r²SCAN shifted to the HSE06 gap with spin–orbit coupling gives Sr$_{2}$ZnBiSb in Cmc2$_{1}$, #36 a refractive index at 589 nm (along a) of 4.40, a refractive index at 589 nm (along b) of 4.18 and a refractive index at 589 nm (along c) of 4.11.

r²SCAN+rVV10 shifted to the HSE06 gap predicts that Tl$_{2}$AuCl$_{4}$ in P4/mmm, #123 has a refractive index at 589 nm (across c) of 1.25 and a refractive index at 589 nm (along c) of 1.93.

r²SCAN+rVV10 shifted to the HSE06 gap predicts that RbSc2Br6 in C2/m has a refractive index at 589 nm (along b) of 0.94, a refractive index at 589 nm (at 8° from a) of 1.70 and a refractive index at 589 nm (nearly perpendicular to the ab plane) of 1.83.

r²SCAN shifted to the HSE06 gap gives Nd$_{2}$ThPN$_{5}$ in I4/mcm, #140 a refractive index at 589 nm (across c) of 2.86 and a refractive index at 589 nm (along c) of 2.88.